Within DFT (LDA), a neutral Ge vacancy (6-fold site) in SnGeSiN4 (Cm) (28-atom cell, from the pure elements) (remark: doubtful: it includes the strain energy of another functional's geometry) is found to have a ΔEf of 7.12 eV. Neutral antisite Re on the Si sublattice (6-fold site) in TiReSi (P-62m) (27-atom cell, from the pure elements) was studied in DFT-PBE, where its ΔEf equals 3.66 eV.